Compound & Functional & Elastic shear modulus [GPa] & Young's modulus [GPa] \\
\hline
half-Heusler PdSbSc & DFT (r2SCAN) & 51 & 132 \\